First-principles data

Q: What does LAK on r2SCAN geometries give for an In atom (neighbours O at 2.07, 2.10, 2.13, 2.16 and 2.32 Å; nearest metal Zn at 2.97 Å; 4.09 Å from the defect) at an O vacancy holding two H (charge +1; as one H on metal and a hydroxyl; the missing O was bonded to 1 In, 1 Ga and 1 Zn; nearest metals Ga at 1.7 Å, Zn at 2.0 Å, Zn at 2.9 Å, In at 3.0 Å and In at 3.6 Å) in low-density amorphous InGaZnO4 (5.24 g/cm³) (remark: a learned potential made the glass)?
A: The local s spin magnetization inside the PAW sphere is 0.007 electrons, the atomic p spin population (PAW sphere) is 0.002 electrons and the d component of the site-projected spin magnetisation (PAW sphere) is 0.000 electrons.